{"compound": "hexagonal Pd2HfGa", "space_group": "P6_3/mmc, No. 194", "method": "DFT-r2SCAN", "states at the Fermi level [per eV per atom]": 0.54}
{"compound": "Nb12InAl3", "space_group": "Pmmm", "method": "DFT-r2SCAN", "states at the Fermi level [per eV per atom]": 1.31}
{"compound": "orthorhombic Ba2ZnSbS5", "space_group": "Cmc2_1, No. 36", "method": "r²SCAN+rVV10", "states at the Fermi level [per eV per atom]": 0.31}
{"compound": "Sc3NiAg", "space_group": "Fmmm", "method": "DFT-r2SCAN", "states at the Fermi level [per eV per atom]": 0.82}